DFT results

crystal & symmetry & case & theory & remark & result \\
\hline
gaseous MnCp(CO)2(N2)⁻ & - & in loosely held pieces, anion of: dicarbonyl(cyclopentadienyl)(dinitrogen)manganese & ωB97M-V//ωB97X-D3(BJ) & - & lowest-energy spin multiplicity 2 \\
the reaction SiFN(CH3)2* → N(CH3)2* + SiF* on Si-terminated HfSi(210) (axes b < c < a) & - & - & r²SCAN+rVV10//rev-vdW-DF2 & the same calculation in rev-vdW-DF2 missed its lab check; the saddle has no imaginary mode on a rigid slab & energy barrier for the surface reaction from the adsorbed initial state 1.23 eV \\
germanium & - & substitutional Cu impurity, at the measured lattice, charge -2, spin 1/2, about Cs symmetry, nucleus: Ge with 4 Ge at 2.44 to 2.46 Å, 6.0 Å from the atom with the most spin & r²SCAN on HSE06 geometries & probably depends on the cell's size; sensitive to the k-mesh & integrated spin magnetization in the atom's Voronoi volume 0.017 electrons \\
the gas-phase protolysis Ni(EtCp)2 + HI → Ni(EtCp)I + EtCpH & - & EtCpH: 1-ethylcyclopentadiene & PW6B95-D3(BJ)//ωB97X-D3(BJ) & the same calculation in ωB97M-V missed its lab check on transition metals' reaction enthalpies & enthalpy of reaction at 298 K -13.3 kJ mol⁻¹ \\
carbon & Fd3̄m, #227 & substitutional Mg impurity neighboring a substitutional Si impurity, charge +1, spin 1/2, about Cs symmetry, nucleus: Si with 3 C at 1.82 Å and 1 Mg at 2.23 Å, part of the defect, 2.38 Å from the atom with the most spin & DD-PBE0 on HSE06 geometries & probably depends on the cell's size; the isotropic part lacks core polarization & ²⁹Si isotropic hyperfine coupling constant 38.8 MHz; b(²⁹Si) (A∥ = a + 2b) 1.69 MHz \\
reaction of PtF₆ gas with 3 SiH(CH₃)₃ gas to form solid platinum, 3 SiF(CH₃)₃(g) and 3 HF(g) & - & - & ωB97M(2) with measured sublimation enthalpies & the same calculation in ωB97M-V missed its lab check & ΔH_rxn(298 K) -15.09 eV \\
the reaction HCOOH* → CHOH* + O* on Rh(211) precovered with 1.7 (Cp) per nm² & - & 1.78 nm² cell & RPBE//rev-vdW-DF2 & the barrier may be too high, as the path starts above the reactants' lowest state; the search may have missed a lower arrangement of the layer; any barrier to entering the layer is left out & transition-state energy relative to the gas-phase reactant 1.29 eV \\
clean (110) surface of molybdenum & - & band of the bend of CH bonded to two C and two Mo (mixed with the C-C stretch of CH bonded to two C and Mo; the highest in wavenumber of 7 such; one mode per cell) at the reacting site before the step C5H5* → C5H4* + H* (earlier: Cp is adsorbed alone), 1.1 nm² cell & DFT-PBEsol & such values missed their lab check in r2SCAN+rVV10 & harmonic wavenumber 1306 1/cm \\